{"compound": "non-crystalline In-Ga-Zn oxide with In, Ga and Zn in a 1:3:6 molar ratio", "method": "DFT (r2SCAN)", "remark": "a learned potential made the glass", "share of O atoms with coordination number 2 [%]": 0, "share of O atoms with coordination number 3 [%]": 45, "share of O atoms with coordination number 4 [%]": 54, "share of O atoms with coordination number 5 [%]": 0}
{"compound": "SO2 on the fully Si–H terminated Si(111) surface", "system": "coverage 0.87 per nm², intact", "method": "r2SCAN+rVV10", "remark": "not checked against measurements", "adsorption energy (negative if bound) [eV]": -0.18}